Computed values

Q: What does DFT-r2SCAN give for an O atom (neighbours Zn at 1.87 Å (which has 4 O), Ga at 1.89 Å (4 O), In at 2.21 Å (6 O); 2.16 Å from the defect) at an O vacancy holding two H (charge 0; as two H on metals; the missing O was bonded to 1 In and 2 Ga; nearest metals Ga at 2.0 Å, Ga at 2.0 Å, In at 2.4 Å, Zn at 2.9 Å and Zn at 3.0 Å) in amorphous InGaZnO4 (a-InGaZnO4) (remark: not checked against measurements; a learned potential made the glass; with the core hole its sign may differ)?
A: The initial-state O 1s core-level shift (CLS) from the mean O binding energy in the defect-free film is -0.12 eV and the initial-state O 1s core-level shift (CLS) from the same atom's binding energy in the pristine structure is 0.61 eV.